Task: estimate the EV93 result for the (100) facet of tetragonal NpCu₂Ge₂ (space group No. 139) (8.0 Å thin film).
Answer: calculated Eg 0.0 eV